Calculated properties

CuScTiSe2S2 (space group P4122), neutral V_Cu center | r2SCAN | total magnetic moment difference (cell with one vacancy minus perfect cell): 0.00 μ_B